formula	system	theory	remark	segregation energy at the most stable site, relative to a substitutional site in bulk CuAl2 (negative = favorable segregation) [eV]
Mn-for-Cu substitution at the Σ5 (310)[001] STGB of θ-CuAl2	one impurity atom per 0.91 nm²	DFT (PBEsol)	not checked against measurements	0.02